Simulation summary

| formula | symmetry | functional | Re(ε) at 633 nm | imaginary part of the dielectric constant at a wavelength of 633 nm |
|---|---|---|---|---|
| CoHf2Mo | P4/mmm, #123 | r²SCAN | 2.0 | 17 |
| AlSnZr6 | P-6m2, #187 | r²SCAN | 0.43 | 23 |